compound  system  theory  length of the shortest adsorbate-to-surface B-Ti bond [angstrom]  length of the shortest adsorbate-to-surface H-Ti bond [angstrom]  length of the shortest adsorbate-to-surface B-N bond [angstrom]  largest change in B–H bond distance upon adsorption [angstrom]
BH3 on unpassivated TiN(100)  associative (non-dissociative) adsorption at 0.86 nm⁻²  r2SCAN+rVV10  2.51  2.02  1.54  0.080